Simulation summary

compound  case  theory  remark  result
V_O–S complex near the a-HfO2/a-In2O3 interface  in the amorphous HfO2, 2.0 Å away from interface 1  HSE06  one site in one model  net spin moment, q = +3 1 Bohr magnetons; d_min of the S atom (bond to O, q = +3) 1.594 angstrom; atomic charge of S in the intrinsic atomic orbital basis, charge state +3 0.43 e; Hirshfeld spin on the main spin-bearing atom, S, q = +3 0.42 Bohr magnetons
free-standing hexagonal BN monolayer with one N atom replaced by F  -  HSE06  such sites, shapes and spins missed their lab check  total magnetic moment (spin only) in charge state +2 0.0 Bohr magnetons; d(F–B) to the nearest neighbour at q = +2 1.67 angstrom; Bader (QTAIM) charge of the F atom, q = +2 -0.86 e; total magnetic moment (spin only) in charge state +1 1 Bohr magnetons; d(F–B) to the nearest neighbour at q = +1 1.36 angstrom; Bader (QTAIM) charge of the F atom, q = +1 -0.87 e
Hf_Mo-V_S defect pair in a free-standing 2H-MoS2 monolayer  -  HSE06  the spin is unsure; such sites, shapes and spins missed their lab check  total magnetic moment (spin only) in charge state 0 2 Bohr magnetons
oxygen interstitial close to the amorphous SiO2/amorphous InGaZnO4 interface  3.0 Å from interface 2 in a-InGaZnO4, coordinated by 1 In and 1 O in the +1 charge state and by 3 In in the -2 charge state  HSE06  one site in one model  net spin moment, q = 0 0.00 Bohr magnetons; distance from the O atom to its nearest bonded neighbour, O, charge state 0 1.437 angstrom; atomic charge of O in the intrinsic atomic orbital basis, charge state 0 -0.48 e
O vacancy plus added SH near the interface between amorphous Al2O3 and the amorphous InGaZnO4 beneath it  in the amorphous Al2O3, 0.6 Å away from interface 1  HSE06  one site in one model; the passivant doesn't stay bonded at the defect  net spin moment, q = +2 1 Bohr magnetons; Hirshfeld spin on the main spin-bearing atom, S, q = +2 0.42 Bohr magnetons
near-interface C dangling bond (top-layer C_Si, three C–C back bonds) in model 4 of polar-face 4H-SiC/SiO2  depth 1.1 Å in the 4H-SiC, SiO2 on Si-face (0001), interface 1  HSE06  one site in one model  net spin moment, q = -1 0.00 Bohr magnetons; distance from the C atom to its nearest bonded neighbour, C, charge state -1 1.585 angstrom; atomic charge of C in the intrinsic atomic orbital basis, charge state -1 -0.31 e
interstitial H near the interfaces of the Si(110)/SiO2/HfO2 stack  0.1 Å into the amorphous SiO2 from interface 3, the second interface of SiO2 with HfO2, bonded to 1 O at charge +1, bonded to 2 Hf at charge -1  HSE06  one site in one model  net spin moment, q = +1 0.00 Bohr magnetons; d_min of the H atom (bond to O, q = +1) 1 angstrom; atomic charge of H in the intrinsic atomic orbital basis, charge state +1 0.40 e
substrate-free 1L 2H-MoTe2 with one P adatom  -  HSE06  the spin is unsure; such sites, shapes and spins missed their lab check  total magnetic moment (spin only) in charge state +1 2 Bohr magnetons
vacancy of W in free-standing monolayer WS2 (2H) under 2% biaxial compression  -  HSE06  the spin is unsure; may be a broken-symmetry spin state; such sites, shapes and spins missed their lab check  total magnetic moment (spin only) in charge state -2 0.0 Bohr magnetons
a Ga dangling bond (backed by three N) with added H near the interface of SiO2 on the polar faces of Al0.25Ga0.75N  0.5 Å into the Al0.25Ga0.75N from interface 1, the metal face, (0001), of Al0.25Ga0.75N against SiO2  HSE06  one site in one model  net spin moment, q = +1 1 Bohr magnetons; Hirshfeld spin on the main spin-bearing atom, Ga, q = +1 0.46 Bohr magnetons
near-interfacial V_O defect containing 2 added H atoms, a-Al2O3 on a-InGa3Zn2O8  in the amorphous Al2O3, 0.7 Å away from interface 1  HSE06  one site in one model  net spin moment, q = +2 0.00 Bohr magnetons
V_O defect in the interface region of SiO2 on Si(001)  a-SiO2 side, 0.6 Å from interface 2, site with 2 Si nearest neighbors  HSE06  one site in one model  net spin moment, q = 0 0.00 Bohr magnetons; closest Si–Si distance across the vacancy at charge 0 2.57 angstrom